Task: estimate the DFT-PBEsol result for scheelite-type BaWO$_4$.
Answer: mean atomic volume 16.4 Å³/atom